Computed values

hydroxylated MgO(111), with 13.1 bridging OH per nm², C atom (in C5H5MgO3; bonded to H and 2 C; C-C 1.36 to 1.46 Å) of the adsorbed product of the step O-Mg(C5H5)* + O3 → O-Mg(C5H5O3)* (earlier: MgCp2 binds at O-H and loses Cp as CpH), coverage 1.09 per nm² by HSE06 ΔSCF on r²SCAN+rVV10 geometries (remark: not checked against measurements; the product may have lower forms) -> ΔBE(C 1s) vs. C bonded to H, 2 C and Mg in MgCp2(g) -2.09 eV
perovskite BaTiO3 with 4 Y for Ba and 4 Al for Ti in 8 formula units, one quasi-random cell, stress-free, space group P1, pseudocubic axes a ≤ b ≤ c by PBEsol on r²SCAN+rVV10 geometries (remark: not checked against measurements) -> average a-axis dynamical effective charge of oxygen -2.73 e, mean Born charge of oxygen in the b direction -2.74 e, mean O Born charge Z* parallel to the c axis -2.61 e
a-InGaZnO (In:Ga:Zn = 1:4:1), Ga atom (bonded to 4 O; 3.41 Å from the defect) at interstitial H (charge +1; as a hydroxyl; nearest metals Ga at 2.4 Å, Ga at 2.4 Å, Ga at 2.8 Å, Zn at 3.0 Å and Ga at 3.1 Å) by r2SCAN (remark: such values missed their lab check; a learned potential made the glass) -> gallium-71 quadrupolar coupling C_Q 21.6 MHz, EFG tensor asymmetry 0.62
gaseous Fe(CO)2(NO), name: dicarbonyl(nitrosyl)iron by binary-encounter-Bethe (BEB) theory on G0W0 levels//ωB97X-D3(BJ) (remark: not checked against measurements; spin-contaminated) -> electron-impact total ionization cross section (TICS) at 50 eV 11.6 Å², electron-impact total ionization cross section (TICS) at 70 eV 13.0 Å², electron-impact total ionization cross section (TICS) at 100 eV 13.4 Å², electron-impact total ionization cross section (TICS) at 200 eV 11.9 Å², electron-impact total ionization cross section (TICS) at 500 eV 7.68 Å², electron-impact total ionization cross section (TICS) at 1000 eV 4.86 Å²
amorphous phase of Ta3N5, reaction Ta-N + CH3OH → Ta-OCH3 + H-N of one molecule with one Ta-N bond, isolated glass, no molecule, typical Ta–N bond 2.2 Å, attacked Ta with 6 N, leaving N bonded to 4 Ta, angles to the bond 97°, 112° and 122° by r²SCAN+rVV10 (remark: a learned potential made the glass) -> Bader charge on the attacked Ta atom 2.64 e, net Bader charge on the departing N -1.58 e
H2* → 2 H* on Al/Co-terminated CoAl(110) at 7.7 CH3 nm⁻² precoverage, 0.91 nm² surface supercell by rev-vdW-DF2 -> breaking H–H bond length in the transition state 1.00 Å, magnitude of the imaginary vibrational wavenumber at the saddle point, slab kept rigid 935 cm-1, transition-state net Bader charge of the adsorbate -0.42 e, ΔZPE‡ (forward) -0.02 eV
monoclinic ZrO2 (P21/c), Nb on Zr's site, net spin 1 μB at charge 0 and 2 μB at charge -1 by HSE06 (remark: the host also self-traps holes; such values missed their lab check) -> emission bandwidth at 0 K for hole capture by a center of charge -1 0.55 eV
gaseous PbF3, name: lead trifluoride by G0W0@ωB97X-D3(BJ)//ωB97X-D3(BJ) (remark: not checked against measurements) -> electron binding energy of occupied level 1, numbered downward from the highest with degenerate levels taken together 11.9 eV, electron binding energy of occupied level 2, numbered downward from the highest with degenerate levels taken together 13.9 eV, electron binding energy of occupied level 3, numbered downward from the highest with degenerate levels taken together 14.4 eV, electron binding energy of occupied level 4, numbered downward from the highest with degenerate levels taken together 14.7 eV, electron binding energy of occupied level 5, numbered downward from the highest with degenerate levels taken together 14.9 eV, electron binding energy of occupied level 6, numbered downward from the highest with degenerate levels taken together 15.7 eV
unsupported (100) nanosheet comprising 6 cationic layers of orthorhombic Pca21-ZrO2, polar c axis, 1×2 surface cell (51 Å²), unpassivated, 2 Sc_Zr + 1 V_O per cell, Sc in the surface cation layer by PBEsol on r²SCAN+rVV10 geometries (remark: not checked against measurements; the doped film is only metastable) -> E_sol(Sc), bixbyite Sc2O3 consumed, monoclinic ZrO2 released -0.040 eV per Sc, change in vacuum-level discontinuity on dopant incorporation (surface near the dopants minus remote surface) -0.28 eV
reaction Ru(C6H6)(tmm)* → Ru(CH2C(CH)CH2)(C6H6)* + H* on Ru(0001) precovered with 7.5 NH per nm², 1.59 nm² cell, tmm: trimethylenemethane by RPBE//rev-vdW-DF2 (remark: the layer has a lower arrangement that the search missed; any barrier to entering the layer is left out) -> transition-state level on the energy profile, with the gas-phase reactant as zero 1.89 eV
amorphous phase of CaMgSi2O6, one He atom, most favorable site in one cell, center to nearest glass atom 2.39 Å before insertion, shortest contact after insertion 2.43 Å for He–Ca, no thermal motion by r²SCAN+rVV10 (remark: a learned potential made the glass) -> QTAIM charge of He -0.02 e, maximum displacement d_max of any glass atom 0.08 Å, energy cost of deforming the glass 0.01 eV
α-cristobalite SiO2(101) at a surface chlorine coverage of 4.9 nm⁻², surface Si atom (bonded to 3 O, and to C of the adsorbate; 2.3 Å below the adsorbate-free surface's top heavy atom) beside reacted AlMe3 (split into C2H6AlCl (with Cl from the slab, with no bond to the surface) and CH3 (on Si)), surface coverage 0.61 nm⁻² by r²SCAN on r²SCAN+rVV10 geometries (remark: other products may be lower) -> initial-state Bader charge of Si (no core hole) 3.12 e, net Bader charge of the core-ionized silicon atom, core-hole charge included 3.00 e